DFT results

With LDA, we obtain for zinc blende GaN with Be on 8.33% of the cation sites and Hf on 8.33% of the cation sites (stress-free, one quasi-random Ga40Be4Hf4N48 cell) (remark: not checked against measurements) a ΔE relative to wurtzite of 3.8 meV per formula unit.
With DD-RSH-CAM, we obtain for niobium at the magnesium position in MgZn7Se8 (No. 216) (alloy with an ordered atomic arrangement) a lower end of the stable charge-state range of 0.00 e.
Calculations on scission of CHOH* into CH* and OH* on Al-terminated ZrAl3 (110) in the D0₂₃ (ZrAl3-type) structure with r2SCAN+rVV10//rev-vdW-DF2 (remark: the same calculation in rev-vdW-DF2 missed its lab check) yield a forward barrier E_a,fwd, referenced to the adsorbed reactant of 0.12 eV.
Calculations on an O atom (bonded to 3 Ga; 3.58 Å from the defect) at an O vacancy (charge 0; the missing O was bonded to 3 Ga; nearest metals Ga at 1.5 Å, Ga at 1.7 Å, Ga at 1.9 Å, Ga at 3.6 Å and Ga at 3.6 Å) in amorphous In-Ga oxide (In:Ga = 1:5) with r2SCAN (remark: such values missed their lab check; a learned potential made the glass) yield a ¹⁷O quadrupolar coupling constant C_Q of 6.19 MHz and an EFG asymmetry parameter η of 0.54.